{"formula": "V5Se2S2", "sg": "C2/m", "case": "(001) surface, 19.3 Å thick layer", "xc": "r²SCAN+D3(BJ)", "density of states N(E) averaged over approximately EF ± 0.2 eV [states/eV per atom]": 0.779}
{"formula": "Sn2In3Ni5", "sg": "Cmcm", "case": "(010) surface, 12.7 Å thick layer", "xc": "PBEsol", "remark": "doubtful", "density of states N(E) averaged over approximately EF ± 0.2 eV [states/eV per atom]": 0.531}